1. bulk solid CuCl2 (space group C2/m), etch reaction CuCl2(s) + 2 HBr(g) → CuBr2(g) + 2 HCl(g): RPBE//r²SCAN+rVV10 (remark: only r2SCAN+rVV10 has a lab check's verdict) ΔE_rxn per atom removed (overall reaction) 0.07 eV
2. hydroxylated monoclinic ZrO2(-111), with 4.5 bridging OH per nm², tetrakis(dimethylamido)zirconium adsorbed on a full inhibitor layer of acetic acid (bound by AcOH + OH* → C2H3O2* + H2O; 4.5 per nm²), less one molecule per cell,, 1.33 nm² cell: r²SCAN+rVV10 shortest distance from the molecule's N to the surface's H 1.54 Å, smallest separation between an Zr atom of the molecule and an O atom of an inhibitor 2.49 Å, height of the precursor Zr atom above the topmost heavy atom of the undisturbed layer 0.6 Å, net charge of the adsorbed molecule by Bader charge analysis 0.11 e
3. the reaction CH2CCC* → CH2C* + C2* on Ni/Si-terminated NiSi(111) precovered with 13.0 Si per nm², 1.16 nm² cell: optB88-vdW//rev-vdW-DF2 (remark: the same calculation in rev-vdW-DF2 missed its lab check on clean surfaces' barriers; the clean surface was searched harder than the layer) transition-state destabilization relative to the clean surface, both energies referenced to the gas (positive = less stable) 0.54 eV
4. cubic BAs (space group #216), slip by 1/2[1-10] on the (111) plane, in the glide set: DFT (r2SCAN) (remark: not checked against measurements) unstable stacking energy, atoms relaxed only perpendicular to the fault plane 6200 mJ/m², normalised shear displacement at the peak of the γ-line, out-of-plane relaxation only 0.5, τ_max (relaxed only along the normal) 71.46 GPa